Calculated properties

Within hybrid DFT (HSE06), the (10-10) hexagonal SnCu2Zr surface (P63/mmc) (slab thickness = 11.1 Å) is found to have a calculated E_gap of 0.00 eV. Within PET-OMat-S (machine-learned potential), monoclinic Zn3Rh2Ca4 (C2/m) (remark: without LO-TO splitting) is found to have a top zone-centre optical mode of 208 1/cm. trigonal SnCuAuAg (P3m1) was studied in PET-OMat-S (machine-learned potential), where its elastic constant C44 equals 25.00 GPa and its ν (Hill average) equals 0.436. the (10-10) hexagonal Cu2Au3Zr3 surface (P-62m) (slab thickness = 11.9 Å) was studied in DFT (r2SCAN), where its surface energy γ equals 1.73 J/m^2. the (11-20) rhombohedral AgBr3 surface (R-3m) (slab thickness = 8.4 Å) was studied in DFT (LDA), where its calculated E_gap equals 0.83 eV. Within BEEF-vdW, tetragonal ScY4As5 (I4/m) is found to have a D(E) averaged from about 0.4 eV below to about 0.4 eV above E_F of 0.121 states/eV per atom. monoclinic MoVO5 (Cm) was studied in DFT-PBEsol, where its compression modulus equals 99 GPa. Within MACE-MPA-0 (machine-learned potential), the point defect In(Al)^{0} (site 1 of 2) in rhombohedral AlInSb2 (R3m) (32 atoms per supercell, pure elements as reference) is found to have an E_form of 0.05 eV. Within DFT-PBEsol, hexagonal MoNb3N4 (P-6m2) is found to have a D(E) averaged from about 0.4 eV below to about 0.4 eV above E_F of 0.340 states/eV per atom. The point defect Au(Pt) (next to 4 Al, 4 Ni and 4 Pt) in monoclinic Al2Ni3Pt4 (C2/m) (1 of 16 replaced) was studied in DFT (r2SCAN), where its energy of substitution equals 0.82 eV. Within TASK, the point defect Cl(S) (site 3 of 7) in trigonal W3TaS7Te (P3m1) (1 of 28 replaced) is found to have a D(E) averaged from about 0.4 eV below to about 0.4 eV above E_F of 0.254 states/eV per atom. Within DFT-PBEsol, cubic HfSr6O8 (Fm-3m) is found to have a lattice constant a of 10.06 Å. Within hybrid DFT (HSE06), the point defect Ge(C) (site 2 of 3) in monoclinic Ta2Zr4C5 (C2/m) (1 of 15 replaced) is found to have a D(E) averaged from about 0.4 eV below to about 0.4 eV above E_F of 0.243 states/eV per atom. Within r2SCAN+SOC, trigonal Pt3TiSe8 (P-3m1) is found to have a D(E) averaged from about 0.4 eV below to about 0.4 eV above E_F of 0.229 states/eV per atom. A thin film exposing the (001) face of PdYMg (~13 Å thick, indexed on the ordered crystal's axes) was studied in AM05, where its D(E) averaged from about 0.2 eV below to about 0.2 eV above E_F equals 0.782 states/eV per atom. Within DFT-PBEsol, the point defect Al(Ga) in orthorhombic GaNi9Sr2 (Cmmm) (1 of 4 replaced) is found to have an energy of substitution of -0.03 eV.